Simulation summary

Crystal  Symmetry  Method  Remark  Formation energy per atom [eV/atom]
cubic Na2MnI6  Fm-3m, cubic  MS1  -  -0.77
tetragonal Ba5SrLa2In8  I4/mmm, tetragonal  DFT-PBEsol  -  -0.45
Zr4S5Se2Te  P3m1  DFT (LDA)  doubtful: it includes the strain energy of another functional's geometry  -1.41
tetragonal Mn7PdN2  P4/mmm, tetragonal  DFT-PBEsol  not the ground state; doubtful  -0.25